Al(CH3)2Cl/GaAs(110) (clean surface), not dissociated, surface concentration 0.74E14 cm-2 by RPBE-D3//r2SCAN+rVV10 (remark: the same calculation in r2SCAN+rVV10 missed its lab check) => adsorption energy relative to ½ [AlMe2Cl]2 -0.74 eV
clean Si0.5Ge0.5(001)-2×1, band of the rock of GeH3 bonded to Si (mixed with the motion of the slab's own bonds; 2 modes per cell) at the reacting site after the step GeH4(g) → GeH3* + H* (at the two atoms of one dimer (bare Si and bare Si)), slab model with a cell area of 2.5 nm² by r2SCAN+rVV10 (remark: the product may have lower forms) => band composition (share of the assigned motion) 69 %
CO on Si-terminated tetragonal MoSi2(112) by detailed balance with unit sticking on optB88-vdW//rev-vdW-DF2 (remark: the same calculation in rev-vdW-DF2 missed its lab check on binding energies) => base-10 logarithm of the desorption rate constant in s⁻¹ at 200 °C 8.8, base-10 logarithm of the desorption rate constant in s⁻¹ at 300 °C 10.0, base-10 logarithm of the desorption rate constant in s⁻¹ at 400 °C 10.8
zinc-blende AlAs (F-43m), Fe on Al's site, neutral, 5 unpaired electrons, 1e20 defects/cm³ by PBEsol (partly with r2SCAN force constants) + T-matrix and Boltzmann transport (remark: the same calculation in r2SCAN missed its lab check; leaves out scattering by the defect's spin or reorientation) => 300 K lattice thermal conductivity with phonon MFPs boundary-limited to 20 nm 6.71 W/mK, 300 K lattice thermal conductivity with phonon MFPs boundary-limited to 100 nm 14.5 W/mK, 300 K lattice thermal conductivity with phonon MFPs boundary-limited to 1000 nm 28.2 W/mK
hexagonal La2O3, Si_i diffusion, path: the lowest for long-range travel within one plane, charge 0 by r2SCAN (remark: a rival form or path lies close; not checked against measurements) => migration volume ΔV_m = ∂E_m/∂P 2.6 Å3, dE_m/dε for in-plane biaxial strain, (001) plane (ε > 0 in tension) 46 meV/%, minimum strain derivative of the migration barrier over orientations, uniaxial stress along [100] (tensile strain positive) -21 meV/%, (∂E_m/∂ε)_max over orientations, uniaxial stress along [100], tension positive 67 meV/%
amorphous gallium zinc oxide with an atomic Ga:Zn ratio of 5:1, H atom (neighbours Ga at 2.04 Å (which has 4 O), Ga at 2.14 Å (4 O); nearest O at 2.00 and 2.09 Å) with the most spin in its sphere at interstitial H (charge 0; as H on metal; nearest metals Ga at 2.0 Å, Ga at 2.1 Å, Ga at 2.3 Å, Ga at 2.5 Å and Ga at 3.0 Å) by r2SCAN (remark: a learned potential made the glass; this form is never the stable one in HSE06) => local s spin magnetization inside the PAW sphere 0.288 electrons
amorphous SiO2 surface carrying 4.1 × 10¹⁴ OH/cm², band of the Si-O stretch of OH bonded to Si (mixed with the motion of the slab's own bonds; the higher in wavenumber of 2 such; one mode per cell) at the reacting site before the step O-H* + O-HfCl3* → (O)2HfCl2* + HCl (earlier: HfCl4 binds at O-H and loses Cl as HCl), slab model with a cell area of 1.5 nm² by PBEsol (remark: such values missed their lab check in r2SCAN+rVV10; one small patch, and a learned potential made the glass) => harm. freq. 1039 cm-1
bare Ru(0001), (2,4-dimethylpentadienyl)(ethylcyclopentadienyl)ruthenium adsorbed on a full inhibitor layer of 3-hexyne (bound by hexyne → C6H9* + ½ H2; 3.2 per nm²), 1.57 nm² cell by rev-vdW-DF2//r2SCAN+rVV10 (remark: not checked against measurements) => adsorption energy for molecular (undissociated) adsorption, negative if favourable -0.61 eV
hydrogenated amorphous silicon, with 10% H (modelled as H12Si108), reaction Si-Si + NH3 → Si-NH2 + H-Si of one molecule with one Si-Si bond, at one 2.36 Å bond picked as typical, with the attacked Si bonded to 4 Si, and the leaving Si to 4 Si at angles of 88°, 102° and 111° to the bond by r2SCAN on r2SCAN+rVV10 geometries (remark: barely checked against measurements; a learned potential made the glass; other bonds change too; some cells of the glass have a lower form; probably about 0.2 eV too low, to judge by coupled cluster on molecules; a higher saddle may lie on the way) => relative TS energy ΔE_TS (w.r.t. the gas-phase reactant and guest-free glass) 3.58 eV
gas-phase reaction between BCl3 and SiCl3 yielding BCl2 and SiCl4 by abstraction by PBE0-D3(BJ)//ωB97X-D3(BJ) => enthalpy of reaction at 298 K 44.0 kJ/mol
all-bcc W(110)/Mo(110)/W(110) junction with 2 atomic layers of Mo, stacking listed from the bottom, up to 0.4% strain, close-packed rows aligned by r2SCAN (remark: an idealized interface) => interplanar spacing across the interface between the lower W and the Mo 2.23 Å, shortest W-Mo nearest-neighbor distance between the lower W slab and the Mo 2.74 Å
gaseous TaCl2Br, name: bromodichlorotantalum by PBE0-D3(BJ)//ωB97X-D3(BJ) (remark: not checked against measurements; a ground state's spin is unsure) => vertical IP 7.68 eV, AIE 7.39 eV, VEA 1.27 eV, adiabatic electron affinity (EA_a) 1.54 eV
aqueous Si–Ge oxidation reaction between H2O2 and the Si(OH)3–GeH3 molecular cluster model of SiGe, 3 extra explicit H2O, [etchant] = 1 M, multistep oxidation, not the lowest path found by ωB97M-V/SMD//B3LYP-D4 (remark: this method missed its lab check; ωB97M-V's barriers for Ge and SiGe are far above those from measured etch rates) => Gibbs free energy barrier at 25 °C (largest rise from the reactants or any preceding minimum) 96.5 kJ/mol
non-crystalline In–Ga–Zn oxide with [In]:[Ga]:[Zn] = 2:2:1, O atom (bonded to 2 Ga and 1 Zn at 1.80 to 1.99 Å), undefected host, quenched structure no. 4 by r2SCAN with semicore states (remark: such values missed their lab check; a learned potential made the glass) => ¹⁷O NMR quadrupolar coupling parameter C_Q 4.82 MHz
amorphous InGaZnO4, In atom (bonded to 5 O and 1 H; to 6 O without the defect; 2.18 Å from the defect) at an O vacancy holding one H (charge +1; as H on metal; the missing O was bonded to 2 In and 1 Ga; nearest metals Ga at 1.8 Å, In at 2.2 Å, In at 3.0 Å, Ga at 3.7 Å and Ga at 3.7 Å) by LAK on r2SCAN geometries (remark: such values missed their lab check, which had only other elements; a learned potential made the glass) => C_Q(¹¹⁵In) -315 MHz
gas-phase dissociative electron attachment e⁻ + Ni(NMe2) → Ni⁻ + NMe2 by r2SCAN-D4//ωB97X-D3(BJ) (remark: not checked against measurements; the double hybrid and the other functionals disagree) => reaction threshold energy from thermochemistry at 0 K 1.37 eV